Simulation summary

## inward diffusion of P at the Si-terminated tetragonal WSi2(112) surface, 1.2 P atoms/nm², from its most stable site up to 2.15 Å deep to that 2.15 to 4.3 Å deep
BEEF-vdW on rescaled rev-vdW-DF2 geometries results
remark: not checked against measurements; a host atom moved far off its site; metastable, as a structure with a displaced host atom lies over 1 eV lower; the saddle leads to a state with a displaced host atom; not the effective barrier, as the route passes a lower minimum that would trap the atom
energy of the saddle point relative to the starting site, without zero-point energy: 2.01 eV